Calculated properties

trigonal Zn₇CaO₈ [#156] was studied in r2SCAN, where its net magnetic moment equals 0.00 μB/atom. Within r2SCAN, Ta7Al [Im-3m] is found to have a shear modulus of 57 GPa and a Young's modulus of 156 GPa. cubic antiperovskite Mg₃AsN was studied in r2SCAN, where its volume equals 14.8 Å³/atom. barite-type barium manganate was studied in r2SCAN, where its density equals 4.67 g/cm³ and its energy above competing phases equals -19 meV/atom. Experimentally, it has a density of 4.85 g/cm³ (298 K).